Calculated properties

monoclinic FeBi2F8 (C2/m), (001) biaxial strain, ε = +1.5% | LDA | net magnetic moment μ: 0.4 Bohr magnetons per atom
tetragonal Fe2Ni9Sn (P4/mmm) | HSE | net magnetic moment μ: 1.1 Bohr magnetons per atom
tetragonal Y2TiCoSi2 (P-4m2) | HSE | net magnetic moment μ: 0.3 Bohr magnetons per atom
monoclinic CoPt5 (C2/m), 16 GPa | r2SCAN+rVV10 | net magnetic moment μ: 0.6 Bohr magnetons per atom